Calculated properties

Q: What does PBEsol on HSE06 geometries give for the Ti-Mg pair (Ti_Si–Mg_Si) in 4H-carborundum [No. 186] (4H polytype, charge 0, spin 1, on the quasi-cubic site of Si and the quasi-cubic site of Si, about C1 symmetry, nucleus: C with 3 Si at 1.83 to 1.85 Å and 1 Mg at 2.12 Å, 3.43 Å from the atom with the most spin) (remark: the ground state is unsure)?
A: The A_iso(¹³C) is 8.59 MHz, the axial component b of the carbon-13 hyperfine tensor (A∥ = a + 2b) is 9.58 MHz and the atomic spin population (Voronoi partitioning) is 0.211 electrons.